Computed values

[HSE06 on r2SCAN geometries] amorphous In-Ga-Zn-O (In:Ga:Zn = 5:1:6), O atom (bonded to 2 In, 1 Ga and 1 Zn at 1.82 to 2.25 Å), defect-free, melt-quenched sample 6 (remark: such values missed their lab check; a learned potential made the glass): quadrupole coupling C_Q of ¹⁷O = 3.60 MHz
[LAK on r2SCAN geometries] amorphous In-Ga-Zn-O (In:Ga:Zn = 1:3:6), O atom (bonded to 1 In, 1 Ga and 2 Zn; 2.84 Å from the defect) at interstitial H (charge -1; as H on metal; nearest metals Zn at 1.7 Å, Zn at 1.7 Å, Ga at 2.9 Å, Zn at 3.1 Å and Ga at 3.4 Å) (remark: such values missed their lab check; a learned potential made the glass; usually not the lowest form at this charge): quadrupole coupling C_Q of ¹⁷O = -2.63 MHz
[r2SCAN] amorphous In-Ga-Zn-O (In:Ga:Zn = 3:2:1), O atom (bonded to 2 In and 1 Ga; 3.20 Å from the defect) at an O vacancy (charge +2; the missing O was bonded to 4 In; nearest metals In at 2.3 Å, In at 2.4 Å, In at 2.6 Å, In at 2.7 Å and Ga at 3.3 Å) (remark: such values missed their lab check; a learned potential made the glass; the structure isn't a minimum in HSE06): quadrupole coupling C_Q of ¹⁷O = 5.62 MHz, field-gradient asymmetry η = 0.56
[LAK on r2SCAN geometries] amorphous In-Ga-O with In:Ga = 1:5, O atom (neighbours Ga at 1.86 Å (which has 4 O), Ga at 1.90 Å (4 O), Ga at 1.92 Å (4 O); 3.82 Å from the defect) at an O vacancy (charge +2; the missing O was bonded to 1 In and 2 Ga; nearest metals In at 1.9 Å, Ga at 2.0 Å, Ga at 2.6 Å, Ga at 2.7 Å and In at 3.3 Å) (remark: such values missed their lab check; a learned potential made the glass; includes a lasting rearrangement of the glass): quadrupole coupling C_Q of ¹⁷O = 4.80 MHz, field-gradient asymmetry η = 0.52